Formula & Symmetry & Functional & Result & measured \\
\hline
Na(H2SeO3)(HSeO3) & Pc & r2SCAN & heat of formation -1.03 eV per atom & Na(H2SeO3)(HSeO3) (P21/c): formation enthalpy = -1316.6 kJ/mol (single crystal, 298.15 K, solution/reaction calorimetry) \\
MgNi6Al5 & Immm & r2SCAN & imaginary part of the interband dielectric function at 0.5 eV 22; imaginary part of the interband dielectric function at 0.75 eV 5.9; imaginary part of the interband dielectric function at 1 eV 4.0; imaginary part of the interband dielectric function at 1.25 eV 5.5; imaginary part of the interband dielectric function at 1.5 eV 5.4; imaginary part of the interband dielectric function at 2 eV 7.5 & - \\
monoclinic ScHf$_{3}$Mn$_{8}$ & No. 8 & r2SCAN & Fermi-level DOS projected onto Sc 3d orbitals (per eV per Sc atom) 0.59; Fermi-level DOS projected onto Hf 5d orbitals (per eV per Hf atom) 0.64; Fermi-level DOS projected onto Mn 3d orbitals (per eV per Mn atom) 0.46 & - \\
tetragonal SrMnF$_{4}$ & No. 88 & r2SCAN+U & hydrostatic pressure coefficient of the energy gap 53.9 meV/GPa; calculated V(dE_g/dV) -2.86 eV; calculated dE_g^dir/d ln V -3.57 eV; volume dependence of the magnetic moment, ∂ln m/∂ln V 0.06; bulk modulus of elasticity 53.0 GPa & - \\
monoclinic BaMgF$_{6}$ & No. 12 & r2SCAN & 11 component of the elastic stiffness tensor in Voigt notation 102 GPa; 12 component of the elastic stiffness tensor in Voigt notation 21.0 GPa; 13 component of the elastic stiffness tensor in Voigt notation 61.6 GPa; 22 component of the elastic stiffness tensor in Voigt notation 87.6 GPa; 23 component of the elastic stiffness tensor in Voigt notation 29.0 GPa; 33 component of the elastic stiffness tensor in Voigt notation 106 GPa & - \\
ErNi2Si2 & I4/mmm & r2SCAN & imaginary part of the interband dielectric function at 3 eV 9.9; imaginary part of the interband dielectric function at 5 eV 7.8 & - \\
orthorhombic Y$_{2}$InCl$_{7}$ & No. 62 & r2SCAN+rVV10 & electron band mass 1.70 m0 & - \\
orthorhombic FrPu$_{2}$Cl$_{7}$ & No. 65 & r2SCAN+rVV10 & m*$_{DOS}$ (electrons) 11 m0; effective conduction band density of states (300 K) 9.7e+20 cm^-3; energy difference from the first conduction band to the next with the same spin 0.04 eV; hole DOS mass m$_{dh}$ 18 m0; effective density of states in the valence band at 300 K 1.9e+21 cm^-3; separation of the two highest valence bands in the VBM spin channel 0.01 eV & - \\